Simulation summary

When conduction-band electrons in Sr$_{6}$Se$_{5}$S (C2/m, no. 12) is calculated with HSE06+SOC, the thermoelectric power at 900 K and a carrier density of 1e+18 cm⁻³ is -628 μV K⁻¹, the thermoelectric power at 900 K and a carrier density of 1e+19 cm⁻³ is -430 μV K⁻¹, the thermoelectric power at 900 K and a carrier density of 1e+20 cm⁻³ is -237 μV K⁻¹ and the thermoelectric power at 900 K and a carrier density of 1e+21 cm⁻³ is -78 μV K⁻¹.

When Cu$_{2}$HgSiSe$_{2}$S$_{2}$ (Fmm2, no. 42) is calculated with DFT (r2SCAN), the phonon free energy at 50 K is 33 meV/atom, the phonon free energy at 100 K is 28 meV/atom, the phonon free energy at 200 K is 7 meV/atom, the phonon free energy at 298 K is -25 meV/atom, the phonon free energy at 600 K is -164 meV/atom and the phonon free energy at 1000 K is -408 meV/atom.

When CaZnSi2N4 (I-4) is calculated with DFT (r2SCAN), the maximum phonon wavenumber is 999 cm^-1, the zone-center wavenumber ν$_{LO}$ of the highest longitudinal mode is 999 cm^-1, the phonon band centre is 480 cm^-1, the Θ$_{D}$ from the first moment of the phonon DOS is 920 K, the max. phononic bandgap width is 62 cm^-1 and the zero-point energy correction is 89.2 meV/atom.

When Y$_{2}$GeO$_{5}$ (C2/c, no. 15) (at T = 300 K) is calculated with DFT (r2SCAN), the κ$_{lat}$ is 3.2 W/(m K), the isotopically pure lattice thermal conductivity is 3.2 W/(m K), the lattice thermal conductivity including grain-boundary scattering (100 nm grains) is 2.5 W/(m K), the phonon thermal diffusivity D$_{ph}$ is 1.4 mm²/s, the C$_{V}$ is 2.25 MJ/(m³ K) and the heat-capacity-weighted anharmonic phonon linewidth as a percentage of frequency is 2.2.

When Zr$_{2}$SeS$_{3}$ (C2/m, no. 12) is calculated with r2SCAN+rVV10, the calculated minimum direct band gap is 1.06 eV.

We ran HSE06+SOC on electrons in monoclinic WO3 (P21/c) and found that its thermoelectric power at 600 K and a carrier density of 1e+18 cm⁻³ is -602 μV K⁻¹, its thermoelectric power at 600 K and a carrier density of 1e+19 cm⁻³ is -405 μV K⁻¹, its thermoelectric power at 600 K and a carrier density of 1e+20 cm⁻³ is -212 μV K⁻¹ and its thermoelectric power at 600 K and a carrier density of 1e+21 cm⁻³ is -54 μV K⁻¹.

When YSi$_{3}$ (I4/mmm, no. 139) is calculated with DFT (r2SCAN), the Δa/a$_{0}$ in percent at a ΔV/V$_{0}$ of 1% is 0.36 and the relative change in cell parameter c (%) for a relative volume change of 1% is 0.28.

We ran r2SCAN+rVV10 on sodium lanthanum osmium iodide (NaLa6OsI12) (R-3) and found that its average self-force constant of Na is 26 N/m, its average self-force constant of La is 104 N/m, its average self-force constant of Os is 140 N/m and its average self-force constant of I is 44 N/m.